Calculated properties

[EAM (force field)] NiAu4 (space group I4/m): atomic volume = 16 A^3/atom
[MACE-MPA-0 (machine-learned potential)] Hf8Al2C3N3 (space group No. 164), neutral N-on-C antisite defect (site 1 of 2), 48-atom simulation cell, with respect to the elemental phases: E_f = -1.9 eV
[vdW-DF3-opt1] Hf6CuTe2 (space group P-62m), (10-10) surface, 13.0 Å film: theoretical energy gap = 0.0 eV
[r2SCAN+SOC] Sc6InAlN8 (space group No. 8), neutral Sc vacancy (site 5 of 6), 32-atom simulation cell, with respect to the elemental phases (remark: doubtful: it includes the strain energy of another functional's geometry): E_f = 10.1 eV